DFT results

magnesium sulphide in #194 was studied in r2SCAN, where its G-modulus equals 23.7 GPa and its Young's modulus E equals 63 GPa.
MoMnP2 in P63/mmc (no spin) was studied in r2SCAN, where its G-modulus equals 101 GPa and its Young's modulus E equals 262 GPa.
silver(I) telluride in #19 was studied in r2SCAN+rVV10, where its G-modulus equals 17 GPa and its Young's modulus E equals 47 GPa.
Within PBE, NdCrB<sub>2</sub>S in #156 is found to have a G-modulus of 88 GPa and a Young's modulus E of 216 GPa.
Within r2SCAN, GdAuSb in #194 is found to have a G-modulus of 36 GPa and a Young's modulus E of 93 GPa.
Within PBE, scandium monosulfide in #194 is found to have a G-modulus of 63 GPa and a Young's modulus E of 155 GPa.
Within r2SCAN, YScPd2 in Fm-3m is found to have a G-modulus of 25 GPa and a Young's modulus E of 71 GPa.
Within r2SCAN, Ti<sub>3</sub>WB<sub>6</sub> in #38 is found to have a G-modulus of 253.9 GPa and a Young's modulus E of 583 GPa.
W3MoSi8 in P4/mmm was studied in r2SCAN, where its G-modulus equals 204.7 GPa and its Young's modulus E equals 474 GPa.
Within r2SCAN, Sc<sub>3</sub>Ni<sub>2</sub>Al<sub>4</sub> in #174 is found to have a G-modulus of 62 GPa and a Young's modulus E of 155 GPa.
RbPd<sub>2</sub>Ge<sub>2</sub> in #139 was studied in r2SCAN, where its G-modulus equals 10 GPa and its Young's modulus E equals 26 GPa.
Within r2SCAN, Na2ZnH4 in Cmcm is found to have a G-modulus of 13.3 GPa and a Young's modulus E of 34 GPa.